Calculated properties

With r²SCAN+SOC, we obtain for V_Sr^× in tetragonal Au4 Ga3 In1 Sr2 in No. 115 (30-atom host supercell) an average DOS within approximately ±0.4 eV of the Fermi level of 0.427 states/eV per atom. With DFT-r2SCAN, we obtain for orthorhombic Cd1 Sb1 Tl1 in No. 62 (remark: doubtful: it relaxed to a cell whose proportions differ from the given one's by over 8%) an average DOS within approximately ±0.4 eV of the Fermi level of 0.096 states/eV per atom. Calculations on Cu_Ag in tetragonal Ag1 Ca2 Ga3 Ge4 in No. 115 (doped with 16.7% copper) with DFT-HSE06 (remark: doubtful: the cells may differ in a second way, such as a distortion that only some of them made, so their differences needn't come from the stated change) yield an average DOS within approximately ±0.4 eV of the Fermi level of 0.207 states/eV per atom. With r²SCAN+D3(BJ), we obtain for tetragonal Mo1 Pd4 in No. 87 an average DOS within approximately ±0.4 eV of the Fermi level of 0.729 states/eV per atom. With MS-PBEl, we obtain for a neutral Rh-on-La antisite in CaLaRh2 in P4/mmm (32-atom cell) an average DOS within approximately ±0.4 eV of the Fermi level of 0.573 states/eV per atom. Calculations on V_S^× (4-fold site) in rhombohedral S8 Zr5 in No. 166 (26-atom host supercell) with DFT-r2SCAN yield an average DOS within approximately ±0.4 eV of the Fermi level of 0.374 states/eV per atom. With r²SCAN+D3(BJ), we obtain for rhombohedral Pd8 Pt4 Sc15 Ta1 Zn4 in No. 160 an average DOS within approximately ±0.4 eV of the Fermi level of 0.676 states/eV per atom. With DFT-r2SCAN, we obtain for Va_V^× (site 1 of 3) in monoclinic Hf1 O8 V3 in No. 8 (36-atom host supercell) an average DOS within approximately ±0.4 eV of the Fermi level of 0.093 states/eV per atom, a spin polarisation in the vicinity of the Fermi level of 78.73 %, a net magnetic moment of the simulation cell (spin only) of 4 Bohr magnetons and a max. atomic spin moment ms of 0.845 Bohr magnetons. Calculations on Ag3AsSe4 in P-43m with DFT-HSE06 yield an average DOS within approximately ±0.4 eV of the Fermi level of 0.270 states/eV per atom. Calculations on Cu substituting for Co in Mo2Ir3Co3 in P-6m2 (1 in 9) with r²SCAN+rVV10 yield an average DOS within approximately ±0.4 eV of the Fermi level of 0.580 states/eV per atom, a spin polarisation in the vicinity of the Fermi level of -5.72 %, a net magnetic moment of the simulation cell (spin only) of 10.6 Bohr magnetons and a max. atomic spin moment ms of 1.632 Bohr magnetons. Calculations on orthorhombic Ir2 Mo1 Rh1 in No. 63 with vdW-DF-cx yield an average DOS within approximately ±0.4 eV of the Fermi level of 0.702 states/eV per atom. With HISS, we obtain for In substituting for Al (site 2 of 2) in D022 NbAl3 in I4/mmm (2.08% In) an average DOS within approximately ±0.4 eV of the Fermi level of 0.115 states/eV per atom.